First-principles data

Compound; Case; Method; Remark; Reaction energy at infinite separation of the adsorbed species [eV]
surface step MoI₄* + Si* → MoI₃* + SiI* on the Si-terminated Mo₃Si(110) surface carrying 17.7 preadsorbed Si per nm²; supercell area of 1.35 nm²; r2SCAN+rVV10//rev-vdW-DF2; "this method puts whole depositions too far uphill; the surface itself rearranges; the search may have missed a lower arrangement of the layer"; -1.60